Task: estimate the MACE-MPA-0 (machine-learned potential) result for Sr3Pb2O7 (I4/mmm, #139).
Answer: E_f -1.98 eV/atom

Task: estimate the RPA@r²SCAN result for HfCuSi (P6_3/mmc, #194).
Answer: E_f -0.48 eV/atom